Computed values

Within DFT (PBEsol), CoCu2 [P-6m2] (remark: without LO-TO splitting) is found to have an ω_max(Γ) of 277 1/cm.
La2Mo2C3 [C2/m] was studied in PET-MAD-S 1.6 (machine-learned potential) (remark: without LO-TO splitting), where its ω_max(Γ) equals 559 1/cm.
Within EAM (force field), AlPt2Co3 [#123] (remark: without LO-TO splitting) is found to have an ω_max(Γ) of 294 1/cm.
Within DFT (PBEsol), SnAu2Lu2 [#136] (remark: without LO-TO splitting) is found to have an ω_max(Γ) of 157 1/cm.
Within DFT (PBEsol), ZnCo3 [#166] (remark: without LO-TO splitting) is found to have an ω_max(Γ) of 304 1/cm.
ZnNi3Ta2 [#194] was studied in DFT (PBEsol) (remark: without LO-TO splitting), where its ω_max(Γ) equals 388 1/cm.
Co5TaTi6 [#71] was studied in PET-OMat-S (machine-learned potential) (remark: without LO-TO splitting), where its ω_max(Γ) equals 291 1/cm.
In3La4 [#148] was studied in SevenNet-l3i5 (machine-learned potential) (remark: without LO-TO splitting), where its ω_max(Γ) equals 90 1/cm.
Within DFT (PBEsol), SnRhTe [#14] (remark: without LO-TO splitting) is found to have an ω_max(Γ) of 233 1/cm.
Al5Ni2Rh2Ir [#123] was studied in DFT (PBEsol) (remark: without LO-TO splitting), where its ω_max(Γ) equals 415 1/cm.
NiBiTe [Pmn21] was studied in MACE-MPA-0 (machine-learned potential) (remark: without LO-TO splitting), where its ω_max(Γ) equals 196 1/cm.
GaZn2Y3 [#123] was studied in DFT (PBEsol) (remark: without LO-TO splitting), where its ω_max(Γ) equals 158 1/cm.
CdZn4S2Te3 [Cm] was studied in Stillinger-Weber (force field) (remark: without LO-TO splitting), where its ω_max(Γ) equals 426 1/cm.
Ag3Pt [#166] was studied in DFT (PBEsol) (remark: without LO-TO splitting), where its ω_max(Γ) equals 185 1/cm.
Zr4CN3 [#164] was studied in DFT (PBEsol) (remark: without LO-TO splitting), where its ω_max(Γ) equals 676 1/cm.
Within SevenNet-l3i5 (machine-learned potential), BiPbO2F [#11] (remark: without LO-TO splitting) is found to have an ω_max(Γ) of 443 1/cm.